DFT results

rock-salt RbBr, (110) slab, slab thickness = 7.4 Å; r²SCAN; average nearest-neighbor distance: 3.411 Å; geometric slab thickness excluding atomic radii: 4.793 Å; shortest interatomic distance: 3.396 Å
RbGeCl3 (space group P21/m), (100) surface, 16.4 Å film; GGA-PBEsol; average nearest-neighbor distance: 2.519 Å; geometric slab thickness excluding atomic radii: 14.66 Å; shortest interatomic distance: 2.310 Å
monoclinic ordered Sn$_{0.5}$Si$_{2.5}$C (space group Cm); GFN1-xTB (tight binding); average volume per atom: 15.8 Å^3/atom
VO$_{2}$, (100) thin film, approx. thickness 11 Å, Se instead of the outermost O; GGA-PBEsol; work function: 5.16 eV
monoclinic Ag$_{2}$Nb$_{2}$N$_{3}$F$_{3}$ (space group C2); GGA-PBEsol (remark: doubtful); directionally averaged hole effective mass (harmonic mean): 0.791 m₀
Cs2MgTiBr6 (space group P-3m1); SCAN (remark: doubtful: the cell and its end members may not have kept one structure); excess enthalpy over a mechanical mixture of P63/mmc CsTiBr$_{3}$ and P63/mmc CsMgBr$_{3}$: 15.56 meV atom⁻¹
rhombohedral Ag$_{3}$SBr (space group R3), substitutional Se impurity at the Br site (SeBr), x_Se = 25%; r²SCAN; cell parameter a: 6.729 Å; unit-cell edge length c: 8.480 Å; average nearest-neighbor distance at the 6-coordinate dopant site: 2.764 Å; atomic volume change ΔΩ/Ω$_{0}$: -0.890 %
monoclinic MgZn$_{2}$Si$_{2}$GeP$_{6}$ (space group Cm); GGA-PBEsol; enthalpy of formation: -0.16 eV per atom
hexagonal ordered Hf$_{0.5}$Zr$_{0.5}$N (space group P$\bar{6}$m2); GGA-PBE; mean density of states in a window of roughly ±0.2 eV centred on E$_{F}$: 0.281 states/eV per atom; isotropic shear modulus μ (Hill approximation): 157.2 GPa; VRH Young's modulus: 391.2 GPa; second-order elastic constant C$_{11}$: 500.1 GPa; second-order elastic constant C$_{12}$: 141.4 GPa; second-order elastic constant C$_{13}$: 120.8 GPa
tetragonal La$_{2}$AgCuSb$_{4}$ (space group P$\bar{4}$m2); GGA-PBE; average volume per atom: 26.1 Å^3/atom
orthorhombic IrPtSi$_{2}$ (space group Pmn2$_{1}$); r²SCAN; enthalpy of formation: -0.78 eV per atom
tetragonal BaCdPF (space group P4/nmm), (100) slab, slab thickness = 6.6 Å; MACE-MPA-0 (machine-learned potential); specific surface energy: 0.64 J m-2
orthorhombic Cs$_{2}$S$_{3}$ (space group Cmc2$_{1}$); GGA-PBEsol; enthalpy of formation: -0.89 eV per atom
trigonal Y$_{2}$O$_{2}$Se (space group P$\bar{3}$m1); PBE0@PBE; calculated energy band gap: 3.95 eV
WSSe (space group Cm); PBE+D3(BJ); cell parameter a: 12.62 Å; unit-cell parameter b: 3.219 Å; unit-cell edge length c: 9.717 Å; mass density: 8.748 g/cm3; average nearest-neighbor distance: 2.447 Å; interaxial angle β in the conventional cell: 121.7 degrees
orthorhombic Ba$_{3}$HfTi$_{2}$O$_{9}$ (space group Cmm2), substitutional P impurity at the O site (PO) (next to 2 Hf), 1 out of 18; r²SCAN+D3(BJ)-ATM; net spin magnetic moment per cell: 1 μB; maximum site-projected spin moment: 0.411 μB
orthorhombic Zr$_{4}$Sc$_{2}$GaTe$_{2}$ (space group Amm2); r²SCAN; average volume per atom: 21.8 Å^3/atom
B2 LiPd, (110) slab, slab thickness = 4.2 Å; GGA-PBEsol; mean density of states in a window of roughly ±0.2 eV centred on E$_{F}$: 0.473 states/eV per atom
wurtzite SnC (space group P6$_{3}$mc), (11$\bar{2}$0) slab, hydrogen-terminated film, 3.5 Å thick; GGA-PBEsol; film thickness t between the outermost non-hydrogen atom centers: 1.792 Å; d$_{min}$ (non-H atoms only): 2.152 Å
GeSi5 (space group Imm2), (100) surface, 7.8 Å film, hydrogen-capped; GGA-PBEsol; calculated energy band gap: 1.19 eV
hexagonal YSc$_{3}$B$_{8}$ (space group P6/mmm), substitutional N impurity at the B site (NB) (site 1 of 2), 1 out of 16; GGA-PBEsol; ΔE$_{sub}$: 0.37 eV
monoclinic Sc$_{2}$InN$_{3}$ (space group C2/m), (100) slab, slab thickness = 20.4 Å; LDA; calculated energy band gap: 0.71 eV
triclinic ordered Hf$_{0.75}$Zr$_{0.25}$O$_{2}$ (space group P1), neutral Hf vacancy (VHf) (site 1 of 3), 24 atoms/cell; LAK; net spin magnetic moment per cell: 4 μB; maximum site-projected spin moment: 0.709 μB
hexagonal WHfS$_{2}$Te$_{2}$ (space group P$\bar{6}$m2), neutral Hf vacancy (VHf), 24 atoms/cell; rev-vdW-DF2 (remark: doubtful); mean density of states in a window of roughly ±0.4 eV centred on E$_{F}$: 0.348 states/eV per atom